- melt-quenched amorphous Al0.75Mg0.25O1.375: DFT (r2SCAN) (remark: a learned potential made the glass) static k value 8.203
- melt-quenched amorphous AlSiOxNy (Al:Si = 59:41, O:N = 73:27): DFT (r2SCAN) (remark: a learned potential made the glass) static k value 7.901
- melt-quenched amorphous Al0.9La0.1O1.5: DFT (r2SCAN) (remark: a learned potential made the glass) static k value 11.070
- melt-quenched amorphous Zr0.72Lu0.15Si0.13O1.925: DFT (r2SCAN) (remark: a learned potential made the glass) static k value 18.345
- melt-quenched amorphous SiAlOxNy (Si:Al = 94:6, O:N = 12:88): DFT (r2SCAN) (remark: a learned potential made the glass) static k value 7.684
- amorphous As43S57: DFT (r2SCAN) (remark: a learned potential made the glass) static k value 8.449
- melt-quenched amorphous As0.28Sb0.23Te0.24Se0.25: DFT (r2SCAN) (remark: a learned potential made the glass) static k value 25.902
- melt-quenched amorphous Ge0.43Si0.21S0.36: DFT (r2SCAN) (remark: a learned potential made the glass) static k value 13.935
- melt-quenched amorphous Sb0.5Se0.5: DFT (r2SCAN) (remark: a learned potential made the glass) static k value 27.413
- melt-quenched amorphous Pb0.24Ti0.17Te0.59O1.76: DFT (r2SCAN) (remark: a learned potential made the glass) static k value 22.203
- amorphous Si83Sr17 oxynitride with 76% N: DFT (r2SCAN) (remark: a learned potential made the glass) static k value 9.582
- amorphous Hf59Zr41 oxynitride with 39% N: DFT (r2SCAN) (remark: a learned potential made the glass) static k value 24.142
- melt-quenched amorphous O0.6Sr0.2Ti0.2: DFT (r2SCAN) (remark: a learned potential made the glass) static permittivity relative to vacuum, ε_r(ω → 0) 15.33, electronic dielectric constant ε_∞ 3.77
- melt-quenched amorphous Ta0.94Hf0.06O2.47: DFT (r2SCAN) (remark: a learned potential made the glass) static k value 20.155
- amorphous As28Ge20Se28Te24: DFT (r2SCAN) (remark: a learned potential made the glass) static k value 15.108
- melt-quenched amorphous B0.26Si0.26Al0.25Ba0.23O1.515: DFT (r2SCAN) (remark: a learned potential made the glass) static k value 7.567